Compound & Symmetry & System & Theory & Remark & Result \\
\hline
Ti2CN & I4_1/amd & As(N) center, 1 out of 8 & LAK & - & density of states within about 0.4 eV of the Fermi level 0.298 states/eV per atom \\
TaNbMoP3 & Amm2 & - & DFT (PBE) & - & density of states within about 0.4 eV of the Fermi level 0.362 states/eV per atom \\
NbSiC2 & P3m1 & P(C) center (site 2 of 6), 1 out of 18 & DFT (r2SCAN) & - & density of states within about 0.4 eV of the Fermi level 0.347 states/eV per atom \\
Li2Ca & Fd-3m & H(i)^0 center, 24-site supercell & DFT (PBEsol) & - & density of states within about 0.4 eV of the Fermi level 0.714 states/eV per atom \\
Nb2CN & R-3m & V(C)^0 center, 28-site supercell & DFT (r2SCAN) & - & density of states within about 0.4 eV of the Fermi level 0.346 states/eV per atom \\
MnCoBi4 & P2/m & - & DFT (PBEsol) & - & density of states within about 0.4 eV of the Fermi level 0.667 states/eV per atom; spin polarisation near the Fermi level -9.52 %; largest spin moment on one atom 3.638 μB \\
ZrWN2 & P-6m2 & Sn(Zr) center, doped with 12.5% tin & DFT (PBEsol) & - & density of states within about 0.4 eV of the Fermi level 0.395 states/eV per atom \\
TiNbB2 & Amm2 & Zr(Ti) center, 1 out of 7 & DFT (r2SCAN) & - & density of states within about 0.4 eV of the Fermi level 0.378 states/eV per atom \\
LuPdIn & P-62m & - & r2SCAN+SOC & - & density of states within about 0.4 eV of the Fermi level 0.528 states/eV per atom \\
C16 Al2Cu & - & Al(Cu)^0 center, 24-site supercell & DFT (LDA) & - & density of states within about 0.4 eV of the Fermi level 0.305 states/eV per atom \\
PbGeCSi & P3m1 & - & DFT (LDA) & - & density of states within about 0.4 eV of the Fermi level 0.101 states/eV per atom \\
ReSSe & R3m & - & PBE+D3(BJ) & - & density of states within about 0.4 eV of the Fermi level 0.655 states/eV per atom \\
rock-salt LaS & - & - & DFT (PBE) & - & density of states within about 0.4 eV of the Fermi level 0.557 states/eV per atom; Drude plasma energy (mean over directions) 5.677 eV; resistivity times mean free path, ρλ (mean over directions) 11.20 10⁻¹⁶ Ω m² \\
MoN & Amm2 & (10-10) biaxial strain, ε∥ = -3% & DFT (LDA) & - & density of states within about 0.4 eV of the Fermi level 0.512 states/eV per atom \\
Ti2NbCN2 & P3m1 & V(Nb)^0 center, 24-site supercell & DFT (PBE) & - & density of states within about 0.4 eV of the Fermi level 0.343 states/eV per atom \\
AgAl5 & C2/m & Cd(Ag) center, 1 out of 6 & DFT (r2SCAN) & - & density of states within about 0.4 eV of the Fermi level 0.348 states/eV per atom \\
HfNbW2C3 & R3m & V(W)^0 center (6-fold site), 28-site supercell & DFT (PBE) & - & density of states within about 0.4 eV of the Fermi level 0.420 states/eV per atom \\
HfTiSi4 & F222 & - & DFT (PBE) & - & density of states within about 0.4 eV of the Fermi level 0.331 states/eV per atom \\
HfTa2Nb2C5 & Cm & N substituting for C (next to 3 Nb and 3 Ta), 1 in 15 & r2SCAN+SOC & - & density of states within about 0.4 eV of the Fermi level 0.289 states/eV per atom \\
Pd3Pt2NiSiGe2 & Pm & - & DFT (r2SCAN) & - & density of states within about 0.4 eV of the Fermi level 0.243 states/eV per atom; energy of mixing from Pd3Pt2NiGe3 and Pd3Pt2NiSi3 in the Pm structure 2.222 meV/atom \\
Pd2AuInSn & P3m1 & - & WC & - & density of states within about 0.4 eV of the Fermi level 0.411 states/eV per atom \\
AuAg3 & P63/mmc & Pd substituting for Au, 1 in 6 & DFT (PBE) & doubtful & density of states within about 0.4 eV of the Fermi level 0.247 states/eV per atom \\
YCI & - & Y(I)^0 center in a sheet, 24-site supercell & DFT (PBEsol) & - & density of states within about 0.4 eV of the Fermi level 0.387 states/eV per atom \\
Bi4TeSe & P-3m1 & Br substituting for Te, 25% Br & DFT (r2SCAN) & doubtful & density of states within about 0.4 eV of the Fermi level 0.386 states/eV per atom \\